1. LiH3NBr in P21, #4: OFR2 conduction-band effective mass 0.45 m₀
2. KAlSe2 in I4/mcm, #140: DFT (r2SCAN) conduction-band effective mass 0.24 m₀